DFT results

Bi2Ni [C2/m], at p = 1 GPa
functional: r2SCAN
electronic density of states near the Fermi level (within about 0.2 eV): 0.440 states/eV per atom

Mg2TeF2 [I4/mmm]
functional: HLE17
electronic density of states near the Fermi level (within about 0.2 eV): 0.112 states/eV per atom

ZrSeTe [C2/m], -1.6% uniaxial deformation along [100]
functional: r2SCAN+SOC
electronic density of states near the Fermi level (within about 0.2 eV): 0.105 states/eV per atom

Ag5Ti [P4/mmm], same cell size and shape as ZrAg5
functional: SCAN
electronic density of states near the Fermi level (within about 0.2 eV): 0.463 states/eV per atom
spin polarisation of the electronic states near the Fermi level: 15.08 %
maximum spin magnetic moment on a single atom: 1.022 μ_B

Ta2RhCu [P4/mmm]
functional: r2SCAN
electronic density of states near the Fermi level (within about 0.2 eV): 0.959 states/eV per atom
mean Fermi velocity ⟨v_F⟩: 3.957 10⁵ m/s
Drude plasma energy ħω_p averaged over directions: 6.191 eV
ħω_p,ab: 6.441 eV
Drude plasma energy ħω_p along the c axis: 5.659 eV
directionally averaged resistivity–mean free path product: 6.745 10⁻¹⁶ Ω m²

CuSbTe [Pmn21]
functional: HSE06
electronic density of states near the Fermi level (within about 0.2 eV): 0.345 states/eV per atom

NiAl [R-3m]
functional: LDA
electronic density of states near the Fermi level (within about 0.2 eV): 0.382 states/eV per atom
mean Fermi velocity ⟨v_F⟩: 6.511 10⁵ m/s

AlRb2F6 [P-3m1], same cell size and shape as K2AlF6
functional: HSE06
electronic density of states near the Fermi level (within about 0.2 eV): 0.986 states/eV per atom

Ag3Pt [Pm-3m], [111] axis strained by +3%, remaining dimensions unchanged
functional: HSE06
electronic density of states near the Fermi level (within about 0.2 eV): 0.244 states/eV per atom
mean Fermi velocity ⟨v_F⟩: 11.20 10⁵ m/s
strain-induced change in total energy: 8.300 meV atom⁻¹
uniaxial stress σ (positive in tension): 5.243 GPa

InCu2Mg3 [P4/mmm], ε_biax = +1.5% in the (001) plane, all other strains zero
functional: LDA
electronic density of states near the Fermi level (within about 0.2 eV): 0.302 states/eV per atom

MoZr2 [P-3m1], same cell size and shape as Ta2Mo
functional: LDA
electronic density of states near the Fermi level (within about 0.2 eV): 1.283 states/eV per atom

InCuPtTi [F-43m], same cell size and shape as TiNiCuIn
functional: r2SCAN
electronic density of states near the Fermi level (within about 0.2 eV): 0.352 states/eV per atom
mean Fermi velocity ⟨v_F⟩: 3.047 10⁵ m/s

V8Au [I4/mmm], -1% biaxial strain in the (001) plane
functional: HSE12
electronic density of states near the Fermi level (within about 0.2 eV): 0.610 states/eV per atom
strain-induced change in total energy: 2.655 meV atom⁻¹
half-trace of the in-plane stress tensor (compression negative): -3.076 GPa

AlPd2Mg2 [Immm]
functional: r2SCAN+SOC
electronic density of states near the Fermi level (within about 0.2 eV): 0.356 states/eV per atom

ordered Zr0.5Ti0.5AgSi2 [P4mm]
functional: HSE06
electronic density of states near the Fermi level (within about 0.2 eV): 0.349 states/eV per atom

In4SSe [C2/m], +2% biaxial strain in the (001) plane
functional: r2SCAN+SOC
electronic density of states near the Fermi level (within about 0.2 eV): 0.274 states/eV per atom
strain-induced change in total energy: 2.222 meV atom⁻¹
half-trace of the in-plane stress tensor (compression negative): 0.628 GPa

WSn [P6/mmm]
functional: r2SCAN
electronic density of states near the Fermi level (within about 0.2 eV): 0.511 states/eV per atom
Drude plasma energy ħω_p averaged over directions: 4.917 eV
ħω_p,ab: 4.091 eV
Drude plasma energy ħω_p along the c axis: 6.251 eV
directionally averaged resistivity–mean free path product: 13.05 10⁻¹⁶ Ω m²
basal-plane ρλ: 17.80 10⁻¹⁶ Ω m²

L12 Ir3Ta
functional: LDA
electronic density of states near the Fermi level (within about 0.2 eV): 0.359 states/eV per atom
mean Fermi velocity ⟨v_F⟩: 6.269 10⁵ m/s

AlHg3La [I4mm], ε_biax = -0.5% in the (001) plane
functional: r2SCAN+SOC
electronic density of states near the Fermi level (within about 0.2 eV): 0.405 states/eV per atom
strain-induced change in total energy: 0.376 meV atom⁻¹
half-trace of the in-plane stress tensor (compression negative): -0.470 GPa

Ga4CuNi2 [I4/mmm]
functional: PBEsol
electronic density of states near the Fermi level (within about 0.2 eV): 0.360 states/eV per atom
G_VRH: 45.62 GPa
polycrystalline Young's modulus (Hill): 123.0 GPa
elastic constant C11: 161.2 GPa
elastic constant C12: 122.6 GPa
elastic constant C13: 117.5 GPa

Sn2Ge4SiC [Fmm2], +2.4% uniaxial deformation along [001]
functional: HSE03
electronic density of states near the Fermi level (within about 0.2 eV): 0.020 states/eV per atom
strain-induced change in total energy: 4.021 meV atom⁻¹
uniaxial stress σ (positive in tension): 2.496 GPa

Sn2Cu5 [P4/mmm]
functional: PBEsol
electronic density of states near the Fermi level (within about 0.2 eV): 0.306 states/eV per atom

Cd2AgSc [Fm-3m], ε_biax = +1.6% in the (111) plane
functional: r2SCAN
electronic density of states near the Fermi level (within about 0.2 eV): 0.440 states/eV per atom
mean Fermi velocity ⟨v_F⟩: 5.816 10⁵ m/s
strain-induced change in total energy: 5.196 meV atom⁻¹
half-trace of the in-plane stress tensor (compression negative): 2.611 GPa

Ni2ZrP2 [I4/mmm], ε_biax = -0.5% in the (100) plane
functional: r2SCAN+rVV10
electronic density of states near the Fermi level (within about 0.2 eV): 0.310 states/eV per atom
strain-induced change in total energy: 0.673 meV atom⁻¹
half-trace of the in-plane stress tensor (compression negative): -1.837 GPa

NbTaHfC3 [P3m1], ε_biax = +2.4% in the (11-20) plane
functional: vdW-DF
electronic density of states near the Fermi level (within about 0.2 eV): 0.302 states/eV per atom

SnNiPd2 [Fm-3m], same cell size and shape as Pd2AgSn
functional: v2-sregTM
electronic density of states near the Fermi level (within about 0.2 eV): 0.689 states/eV per atom
mean Fermi velocity ⟨v_F⟩: 5.174 10⁵ m/s
maximum spin magnetic moment on a single atom: 0.004 μ_B

ZrScBa2O6 [Fm-3m]
functional: PBEsol
electronic density of states near the Fermi level (within about 0.2 eV): 0.718 states/eV per atom
G_VRH: 77.27 GPa
polycrystalline Young's modulus (Hill): 196.1 GPa
Poisson's ratio ν_H in the Hill approximation: 0.269
speed of sound (longitudinal, polycrystalline): 6.481 km s⁻¹
transverse sound velocity v_t of the polycrystalline aggregate: 3.645 km s⁻¹

Al3RhCu2 [Cmmm]
functional: HISS+SOC
electronic density of states near the Fermi level (within about 0.2 eV): 0.152 states/eV per atom

In3C2 [R-3m]
functional: r2SCAN+D3(BJ)
electronic density of states near the Fermi level (within about 0.2 eV): 0.445 states/eV per atom

CuAg2Mo2 [I4mm], +0.8% uniaxial deformation along [001]
functional: mBEEF
electronic density of states near the Fermi level (within about 0.2 eV): 0.674 states/eV per atom

Ni5Hf [Cmmm]
functional: SCAN
electronic density of states near the Fermi level (within about 0.2 eV): 1.024 states/eV per atom

D022 TaAl3 [I4/mmm], +2.25% shear strain between [100] and [001]
functional: HSE06
electronic density of states near the Fermi level (within about 0.2 eV): 0.107 states/eV per atom
strain-induced change in total energy: 2.856 meV atom⁻¹
shear stress σ_s: 2.596 GPa